Simulation summary

Calculations on a (100)-oriented InGa₂Al₃P₆ surface in C2, #5 (17.6 Å thin film) with DFT (PBEsol) yield an ionization energy of 5.57 eV. With rVV10, we obtain for a sheet of UO2F2 in R-3m (1 layer) an ionization energy of 9.09 eV.